Computed values

| Compound | Symmetry | System | Theory | Lattice constant a [Å] | Lattice constant c [Å] | Density [g/cm³] | Mean distance to the nearest neighbour [Å] | Shortest distance from Se to its first shell of neighbours [Å] | Longest distance from Se to its first shell of neighbours [Å] | expt. |
|---|---|---|---|---|---|---|---|---|---|---|
| wurtzite MgSe | P6_3mc | at a pressure of 6 GPa | PBEsol | 4.098 | 6.494 | 3.632 | 2.483 | 2.483 | 2.494 | MgSe (hexagonal, P63mc) at ambient pressure: a = 4.145, c = 6.723 Å; MgSe (phase not stated) at ambient pressure: density = 4.21 g/cm³ |